ordered HfSe$_{0.5}$Te$_{1.5}$ (P3m1, No. 156), neutral vacancy on the Hf sublattice (V$_{Hf}$) (next to 3 Se and 3 Te), 24-atom cell, from the pure elements
functional: LDA
remark: doubtful: it includes the strain energy of another functional's geometry
defect formation energy: 3.76 eV

ReTa (Cmmm, No. 65), neutral vacancy on the Re sublattice (V$_{Re}$), 32-atom cell, Re-rich
functional: r2SCAN
defect formation energy: 3.39 eV

ordered Si$_{0.5}$Ge$_{0.5}$ (Pm, No. 6), neutral Si antisite on the Ge site (Si$_{Ge}$) (site 1 of 4), 32-atom cell, Ge-rich
functional: MACE-MPA-0 (machine-learned potential)
defect formation energy: -0.06 eV

Ag$_3$LiO$_2$ (Ibam, No. 72), neutral vacancy on the Li sublattice (V$_{Li}$), 24-atom cell, from the pure elements
functional: PBEsol+D3
remark: doubtful: it includes the strain energy of another functional's geometry
defect formation energy: 4.03 eV

HfTiSe4 (P-3m1), neutral O interstitial, 24-atom cell, from the pure elements
functional: PBE
remark: doubtful: it includes the strain energy of another functional's geometry
defect formation energy: -0.65 eV

AlLaO$_3$ (I4/mcm, No. 140), neutral vacancy on the Al sublattice (V$_{Al}$), 40-atom cell, from the pure elements
functional: r2SCAN
defect formation energy: 13.29 eV

HfSSe (P3m1), neutral Hf vacancy, under +1.5% of biaxial strain in the (0001) plane, 27-atom cell, from the pure elements
functional: PET-OMat-S (machine-learned potential)
remark: doubtful: it includes the strain energy of another functional's geometry
defect formation energy: 6.88 eV

ordered Hf$_{0.25}$Zr$_{0.75}$O$_2$ (I-42m, No. 121), neutral vacancy on the Zr sublattice (V$_{Zr}$) (8-fold site), 24-atom cell, from the pure elements
functional: LDA
remark: doubtful: it includes the strain energy of another functional's geometry
defect formation energy: 17.76 eV

PtTiSi$_2$ (Pm, No. 6), neutral vacancy on the Si sublattice (V$_{Si}$) (site 1 of 8), 32-atom cell, from the pure elements
functional: PET-OMat-S (machine-learned potential)
defect formation energy: 1.73 eV

4H-ZnS (P6$_3$mc, No. 186), neutral interstitial F (F$_{i}$), under +2.4% of biaxial strain in the (0001) plane, 32-atom cell, S-rich
functional: PBE
defect formation energy: -0.60 eV

AlAg (Pmmn, No. 59), neutral vacancy on the Ag sublattice (V$_{Ag}$), under -1.2% of biaxial strain in the (010) plane, 32-atom cell, Ag-rich
functional: MACE-MPA-0 (machine-learned potential)
defect formation energy: 0.68 eV

Rh$_3$LaB$_2$ (P6/mmm, No. 191), neutral vacancy on the La sublattice (V$_{La}$), 36-atom cell, from the pure elements
functional: PET-MAD-S 1.6 (machine-learned potential)
defect formation energy: 1.37 eV

HfGeZr2S8 (P-42m), neutral S vacancy (4-fold site), 24-atom cell, from the pure elements
functional: PET-OMat-S (machine-learned potential)
defect formation energy: 1.05 eV

double perovskite NbYBa$_2$O$_6$, neutral Y antisite on the Ba site (Y$_{Ba}$), 30-atom cell, from the pure elements
functional: PBE
defect formation energy: 2.27 eV

TaV4Mo (F-43m), neutral Mo-on-Ta antisite, 24-atom cell, from the pure elements
functional: PBEsol
defect formation energy: 0.53 eV

Mg$_2$GeSiO$_6$ (R3, No. 146), neutral vacancy on the Mg sublattice (V$_{Mg}$) (site 2 of 2), 40-atom cell, from the pure elements
functional: PBEsol
defect formation energy: 8.74 eV

RuB$_2$ (Pmmn, No. 59), neutral vacancy on the Ru sublattice (V$_{Ru}$), 24-atom cell, B-rich
functional: r2SCAN
defect formation energy: 3.34 eV

4H-SiC, neutral C antisite on the Si site (C$_{Si}$) (site 1 of 2), 32-atom cell, C-rich
functional: PBE+D3(BJ)
defect formation energy: 3.19 eV

Zn$_3$Ni$_2$Si (Fd-3m, No. 227), neutral vacancy on the Ni sublattice (V$_{Ni}$), 24-atom cell, from the pure elements
functional: PBEsol
remark: doubtful: it includes the strain energy of another functional's geometry
defect formation energy: 2.08 eV

YSc5N6 (C2/m), neutral Li interstitial, 24-atom cell, from the pure elements
functional: r2SCAN
remark: doubtful: it includes the strain energy of another functional's geometry
defect formation energy: 2.73 eV

TaSiC$_2$ (P3m1, No. 156), neutral vacancy on the C sublattice (V$_{C}$) (site 4 of 6), 36-atom cell, from the pure elements
functional: MACE-MPA-0 (machine-learned potential)
defect formation energy: 2.64 eV

IrO$_2$ (P4$_2$/mnm, No. 136), neutral interstitial C (C$_{i}$), 24-atom cell, Ir-rich
functional: PBE
defect formation energy: 3.86 eV

wurtzite AlN (P6$_3$mc, No. 186), neutral N self-interstitial (N$_{i}$), 48-atom cell, N-rich
functional: PBEsol
defect formation energy: 4.60 eV

cubic Mg$_2$Ge, neutral Ge self-interstitial (Ge$_{i}$), 24-atom cell, Mg-rich
functional: r2SCAN
remark: doubtful: it includes the strain energy of another functional's geometry
defect formation energy: 3.28 eV